{"formula": "the reaction H2O* + O* → 2 OH* on Rh(211)", "xc": "harmonic transition-state theory on optB88-vdW//rev-vdW-DF2", "remark": "the same calculation in rev-vdW-DF2 missed its lab check on barriers; the barrier may be too low, as DFT didn't follow the whole path", "base-10 logarithm of the per-site reverse rate constant in s⁻¹ at 300 °C and unit coverages": 7.3}
{"formula": "HfZrO4 (HZO)", "sg": "Pc", "case": "lanthanum incorporated on the zirconium sublattice, polar orthorhombic phase, Hf and Zr in alternate (001) planes, charge +2, spin 3/2, about C1 symmetry, nucleus: O with 2 Zr at 2.16 to 2.20 Å, 1 Hf at 2.25 Å and 1 O at 2.30 Å, with the most spin", "xc": "r²SCAN on HSE06 geometries", "remark": "a lower, rearranged state exists; the ground state is unsure; the defect's images may have set the spin's place", "electric quadrupole interaction constant eQV_zz/h of O-17 [MHz]": -8.05, "integrated spin magnetization in the atom's Voronoi volume [electrons]": 0.559}
{"formula": "gas-phase reaction GaCl2(NHMe) → GaHCl2 + HN=CH2", "xc": "ωB97M-V//PBE0-D3(BJ)", "remark": "not checked against measurements", "single-step barrier height in enthalpy at 298 K [kJ/mol]": 184.0, "single-step barrier height in Gibbs free energy at 298 K and 1 bar [kJ/mol]": 188, "single-step barrier height in Gibbs free energy at 500 K and 1 bar [kJ/mol]": 190, "single-step barrier height in Gibbs free energy at 700 K and 1 bar [kJ/mol]": 193}
{"formula": "a-HfO2 slab with 6.7 surface OH per nm²", "case": "reaction [C11H19O2]* + HfCp(NMe2)3 → NMe2* + [C11H19O2]Hf(C5H5)(NMe2)2* (HfCp(NMe2)3 = (cyclopentadienyl)tris(dimethylamido)hafnium) at a full inhibitor layer of 2,2,6,6-tetramethyl-3,5-heptanedione (enol) (bound by Hthd + OH* → C11H19O2* + H2O; 1.7 per nm²), less one molecule per cell,, 1.19 nm² periodic slab model", "xc": "ωB97M-V//r²SCAN+rVV10", "remark": "not checked against measurements; from a constrained structure, not a true saddle; one patch of a glass that a learned potential made", "apparent barrier (transition state vs. separated reactants) [eV]": 1.36, "barrier height measured from the adsorbed state [eV]": 2.68}
{"formula": "a-SiO2 with 4.1 surface OH sites per nm²", "case": "band of the Si-O stretch of OH bonded to Si (mixed with the motion of the slab's own bonds; the lower in wavenumber of 2 such; one mode per cell) at the reacting site before the step O-H* + SiHCl3 → O-SiHCl2* + HCl, slab model with a cell area of 1.5 nm²", "xc": "rev-vdW-DF2", "remark": "one small patch, and a learned potential made the glass", "⟨d⟩ of the stretching bonds [Å]": 1.649}
{"formula": "low-density a-InGaZnO4 (ρ = 5.53 g/cm³)", "case": "Zn atom (bonded to 4 O; to 5 O without the defect; 3.96 Å from the defect) at an O vacancy (charge 0; the missing O was bonded to 2 In and 2 Ga; nearest metals Ga at 1.7 Å, In at 1.8 Å, In at 2.4 Å, Ga at 2.5 Å and In at 3.3 Å)", "xc": "DFT (r2SCAN)", "remark": "such values missed their lab check; a learned potential made the glass", "electric quadrupole interaction constant C_Q(⁶⁷Zn) [MHz]": 29.3, "quadrupolar asymmetry parameter η_Q": 0.53}
{"formula": "gaseous SnH2", "case": "name: tin dihydride", "xc": "PBE0-D3(BJ)//ωB97X-D3(BJ)", "remark": "not checked against measurements", "vertical ionization potential [eV]": 8.90, "ionization energy (adiabatic, cation in loosely held pieces) [eV]": 7.75, "E(neutral) − E(anion) with both at the neutral equilibrium geometry [eV]": 1.19, "adiabatic electron affinity EA_ad [eV]": 1.23, "anion VDE [eV]": 1.21}
{"formula": "wurtzite AlN with Lu on 16.7% of the cation sites", "case": "(0001) film at +1% biaxial strain, one quasi-random Al40Lu8N48 cell", "xc": "DFT (PBEsol)", "remark": "not checked against measurements", "basal-plane static dielectric constant at fixed strain": 9.26, "ε_∥(0) for E ∥ c at fixed strain": 11.85}
{"formula": "Gd-doped wurtzite GaN with Gd on 8.33% of cation sites", "case": "(0001) film, +1% biaxial strain, one Ga44Gd4N48 SQS, single-domain", "xc": "DFT (PBEsol)", "remark": "the same calculation in r2SCAN+rVV10 missed its lab check", "d33,eff of a clamped film along the film normal [pm/V]": 3.95}
{"formula": "Al (aluminum)", "sg": "Fm-3m", "case": "isolated [110] wire in vacuum, 1.98 nm in diameter,, 55 atoms per unit cell", "xc": "PBEsol on rescaled r²SCAN geometries", "remark": "this method missed its lab check on elements' work functions", "work function Φ [eV]": 4.15}
{"formula": "the aqueous oxidation of the Ge-Sn bond of GeF3-SnH3 (a cluster model of GeSn) by H2O2", "case": "3 further explicit waters, etchant at 1 mol/L, multistep oxidation", "xc": "ωB97M-V/C-PCM//B3LYP-D4", "remark": "this method missed its lab check", "Gibbs energy of the fourth transition state relative to the separated reactants (Sn-O forms and Sn-O breaks, 25 °C) [kJ/mol]": 47.5, "Gibbs energy of the fourth intermediate relative to the separated reactants (with the bond broken and nothing in its place, 25 °C) [kJ/mol]": 39.4, "Gibbs energy of the fifth transition state relative to the separated reactants (Ge-O forms and O-O breaks, 25 °C) [kJ/mol]": 91.3, "ΔG(separated reactants → product complex) at 25 °C [kJ/mol]": -365.4}
{"formula": "slab model of the monoclinic ZrO2 (-101) surface (P21/c, free-standing, 8 cation layers)", "case": "equilibrium in-plane lattice, per-area values based on the as-cut area, adsorbate-free", "xc": "r²SCAN+rVV10", "remark": "not checked against measurements", "magnitude of the in-plane cation off-centering relative to the anions at the slab center [Å]": 0.036, "absolute value of the out-of-plane polar displacement u_OOP (cations relative to anions, slab centre) [Å]": 0.000}
{"formula": "wurtzite Al0.75Sc0.25N:Be (6.25% of cation sites) with compensating N vacancies (2.08% of N sites)", "case": "zero external stress, random alloy modelled by one Al33Sc12Be3N47 SQS, no domain walls", "xc": "hybrid DFT (HSE06)", "remark": "not checked against measurements", "C11 [GPa]": 298, "C12 [GPa]": 129, "C13 [GPa]": 120, "C33 [GPa]": 241, "C44 [GPa]": 96}
{"formula": "4H-silicon carbide", "case": "pair made of phosphorus incorporated on the carbon sublattice and the hydrogen interstitial, 4H polytype, charge +1, spin 1/2, on the hexagonal site of C, about Cs symmetry, nucleus: Si with 3 C at 1.85 to 1.86 Å, 1 H at 1.95 Å and 1 P at 2.16 Å, 1.95 Å from the atom with the most spin", "xc": "DD-PBE0 on HSE06 geometries", "remark": "this charge is never the stable one", "integrated spin magnetization in the atom's Voronoi volume [electrons]": 0.047}
{"formula": "clean W(110) surface", "case": "reaction HfCp(NMe2)3 → C11H22HfN3* + H* (by C-H scission; HfCp(NMe2)3 = (cyclopentadienyl)tris(dimethylamido)hafnium) at a full inhibitor layer of methanesulfonic acid (bound by MeSO3H → CH3SO3* + ½ H2; 6.1 per nm²), less one molecule per cell,, surface cell area 1.48 nm², p = 10 Pa", "xc": "transition-state theory on r²SCAN+rVV10", "remark": "not checked against measurements; a lower path may exist; assumes that the H is carried off; the inhibitors move aside, over an unknown barrier; with estimated vibrations", "log₁₀ of the net reaction rate per surface site (s⁻¹) at 150 °C, side reactions ignored": -25.1, "log₁₀ of the net reaction rate per surface site (s⁻¹) at 250 °C, side reactions ignored": -21.7, "log₁₀ of the net reaction rate per surface site (s⁻¹) at 350 °C, side reactions ignored": -19.3}
{"formula": "Heusler Ni2TaAl", "xc": "RPBE + Boltzmann transport with electron-phonon scattering", "remark": "the same calculation in r2SCAN missed its lab check on Hall coefficients for a constant mean free path; the lattice has imaginary phonons at 295 K in one or more functionals", "ordinary Hall coefficient R_0 in the weak-field limit at 295 K (negative for electron-like carriers) [×10⁻¹⁰ m³/C]": 2.65, "Hall mobility limited by electron-phonon scattering at T = 295 K [cm2/V·s]": 4.3}
{"formula": "bare Co(0001) surface versus a methylated amorphous SiO2 surface used to model SiOCH, with 2.8 Si-CH3 and 1.4 OH per nm²", "case": "initial uptake of bis(ethylcyclopentadienyl)ruthenium after the inhibitor 3-hexyne (100 Pa; a layer with a one-molecule gap in each cell wherever it stays), precursor partial pressure 10 Pa", "xc": "transition-state theory on rev-vdW-DF2//r²SCAN+rVV10 (no better than guessing on published processes)", "remark": "this method missed its lab check on sticking probabilities; first steps on ideal surfaces, not a film's selectivity; one patch of a glass that a learned potential made; the limits are for a further step that takes 1 s or no time; the slab may have a lower form; this approach missed its lab check on selectivity; uptake on Co(0001) is rough; uptake on SiOCH may be too high", "log10 uptake-rate ratio, Co(0001) over SiOCH, at 150 °C (lower bound)": 11.2, "upper limit of log10(R_Co(0001)/R_SiOCH) for uptake at 150 °C": 14.1}
{"formula": "electron ionization of gaseous NCl with loss of a neutral chlorine atom to leave N⁺ + 2e⁻", "xc": "B2GP-PLYP-D3(BJ)//ωB97X-D3(BJ)", "remark": "not checked against measurements", "thermodynamic energy threshold E_thr at 0 K [eV]": 17.15}
{"formula": "IrHCl2* → IrCl2* + H* on Ir(111)", "xc": "harmonic transition-state theory on RPBE//rev-vdW-DF2", "remark": "a bond is so stretched that an adsorbate may be little more than its pieces", "base-10 logarithm of the per-site reverse rate constant in s⁻¹ at 300 °C and unit coverages": 10.4}
{"formula": "the aqueous equilibrium [In(NO3)(H2O)5]²⁺ + NO3⁻ ⇌ [In(NO3)2(H2O)4]⁺ + H2O", "case": "ligand, in any protonation state: nitrate", "xc": "ωB97M-V/SMD//B3LYP-D4 with 12 explicit outer waters plus a DLPNO-CCSD(T) correction found without them", "remark": "the same calculation in ωB97M-V/SMD missed its lab check; the method's mean absolute error on like measurements is 2.3 log units", "log K for binding at 25 °C": 2.6}
{"formula": "Ta2Be", "sg": "I4/mcm", "case": "r²SCAN geometry", "xc": "hybrid DFT (HSE06)", "ballistic conductance per unit area across the (001) plane [×10¹⁵ S/m²]": 0.635, "ballistic conductance per unit area across the (100) plane [×10¹⁵ S/m²]": 0.493, "ballistic conductance per unit area across the (110) plane [×10¹⁵ S/m²]": 0.508, "ballistic conductance per unit area across the (101) plane [×10¹⁵ S/m²]": 0.612, "ballistic conductance per unit area across the (111) plane [×10¹⁵ S/m²]": 0.592}
{"formula": "zinc-blende boron phosphide", "sg": "F-43m", "case": "hafnium incorporated on the boron sublattice, q = +1, Hf displaced from the lattice site after relaxation", "xc": "hybrid DFT (HSE06)", "remark": "from a small supercell, whose images affect the defect strongly", "Hf self-force constant along the softest principal axis [eV/Å²]": 9.9, "Hf self-force constant in the principal direction of intermediate stiffness [eV/Å²]": 31.5, "largest eigenvalue of the on-site force-constant matrix of Hf [eV/Å²]": 31.5}
{"formula": "the reaction CCHCHC* → CHCHC* + C* on Si-terminated C54-TiSi2(111)", "xc": "optB88-vdW//rev-vdW-DF2", "remark": "not checked against measurements; the surface itself rearranges", "Δ_rE for separately adsorbed species [eV]": -0.09}
{"formula": "a-InGaZnO (In:Ga:Zn = 10:1:1)", "case": "In atom (bonded to 6 O at 2.05 to 2.36 Å), pristine, quenched model 4", "xc": "r²SCAN with semicore states", "remark": "such values missed their lab check, which had only other elements; a learned potential made the glass", "C_Q (e²qQ/h) of ¹¹⁵In [MHz]": 194}
{"formula": "single Ti atom on unsupported monolayer hexagonal BN with a six-atom ring hole passivated by 6 H, one per rim atom", "xc": "HSE06+rVV10 on r²SCAN+rVV10 geometries", "remark": "the same calculation in r2SCAN+rVV10 missed its lab check; an electronic state is unsure", "energy at the penetration transition state, referenced to the free atom [eV]": -0.02, "relative energy of the pass-through transition state (zero: adatom on pristine sheet) [eV]": 0.67}
{"formula": "symmetric tilt grain boundary in hcp Ti with tilt axis [1-100] and grain boundary plane (11-24)", "xc": "DFT (r2SCAN)", "closest Ti-Ti approach [Å]": 2.74}
{"formula": "gaseous HfCpBr⁻", "case": "doublet, anion of: bromo(cyclopentadienyl)hafnium", "xc": "ωB97X-D3(BJ)", "shortest center-to-ligand Hf-C distance [Å]": 2.461, "maximum centre-to-ligand Hf–C distance [Å]": 2.583, "Hf–Br separation [Å]": 2.553, "Br–Hf–Cp bond angle [deg]": 178}
{"formula": "gas-phase DEA reaction SiF3(NH3) + e⁻ → SiF2(NH3) + F⁻", "xc": "PBE0-D3(BJ)//ωB97X-D3(BJ)", "remark": "not checked against measurements", "thermodynamic energy threshold E_thr at 0 K [eV]": 1.05}
{"formula": "reaction Y(SH)(g) + e⁻ → Y⁺(g) + SH⁻(g) + e⁻", "xc": "CCSD(T)//ωB97X-D3(BJ)", "remark": "not checked against measurements; a ground state's spin is unsure", "thermodynamic energy threshold E_thr at 0 K [eV]": 7.80}
{"formula": "TS2 for cleavage of the Sn–O bond of the SnO2 model cluster Sn(OH)3-OSn(OH)3 by HBr in water", "case": "3 further explicit waters, etchant at 1 mol/L, its parts already together, a path on which the metal first binds the new group; at this point: Sn-O breaks", "xc": "ωB97M-V/SMD//B3LYP-D4", "Wiberg index of the scissile Sn–O bond to the leaving group": 0.05, "IAO net charge q(Sn) of the central atom [e]": 1.80, "net atomic charge of the leaving O from IAO population analysis [e]": -0.90}
{"formula": "an isolated pair of neutral Sn and Lu atoms", "case": "lowest electronic state found, spin-unrestricted", "xc": "scalar-relativistic r²SCAN", "number of excess majority-spin electrons at a distance of 2.6 Å": 3}
{"formula": "charge-compensated La/Ti co-doped polar orthorhombic ZrO2 (Pca2_1) with La on 6.25% and Ti on 3.12% of cation sites and vacancies on 1.56% of O sites", "case": "zero external stress, random alloy modelled by one Zr29La2TiO63 SQS", "xc": "hybrid DFT (HSE06)", "remark": "not checked against measurements", "orientationally averaged ε_∞": 4.66}